extra oxygen atom in an interstitial position near the boundary between Al2O3 (amorphous) and In2O3(001) (bixbyite), 0.4 Å deep in the a-Al2O3 layer measured from interface 2, with bonds to 2 Al and 1 In when charged +2, and to 4 Al when charged -2 by HISS (remark: one site in one model; shallow levels aren't counted; the defect moves or rebonds away from this site; its depth differs with its charge; a lower state of another sort isn't counted) → most stable charge state for EF at the bixbyite In2O3 VBM 2 e, energetically favored defect charge for a Fermi energy at the bottom of the bixbyite In2O3 conduction band -2 e